Simulation summary

An O atom (bonded to 1 In and 2 Ga; 3.59 Å from the defect) at interstitial H (charge -1; as a hydroxyl; nearest metals Ga at 2.3 Å, Ga at 2.8 Å, In at 3.3 Å, In at 3.3 Å and In at 3.6 Å) in a-InGaZnO4 model prepared by cooling at 270 K/ps was studied in DFT-r2SCAN (remark: such values missed their lab check; a learned potential made the glass; metals trap two of the electrons, and in HSE06 such forms are almost never as stable as charge +1), where its quadrupole coupling C_Q of ¹⁷O equals 4.65 MHz and its field-gradient asymmetry η equals 0.23.
Within DFT-r2SCAN, a Ga atom (neighbours O at 1.88, 1.92, 1.93, 1.96 and 2.04 Å; nearest metal Ga at 2.87 Å; 5.18 Å from the defect) at interstitial H (charge 0; as a hydroxyl; nearest metals Ga at 2.1 Å, Ga at 2.4 Å, In at 2.7 Å, Ga at 2.7 Å and Ga at 3.3 Å) in amorphous In-Ga mixed oxide with a molar In-to-Ga ratio of 1:5 (remark: not checked against measurements; a learned potential made the glass; this method's Ga and In couplings were 30 to 70% too small in two measured radicals; the isotropic part lacks core polarization; this form is never the stable one in HSE06) is found to have an isotropic ⁶⁹Ga hyperfine coupling of 92.9 MHz, a principal ⁶⁹Ga hyperfine value (smallest in size) of 89.8 MHz, a principal ⁶⁹Ga hyperfine value (middle in size) of 90.2 MHz and a principal ⁶⁹Ga hyperfine value (largest in size) of 98.7 MHz.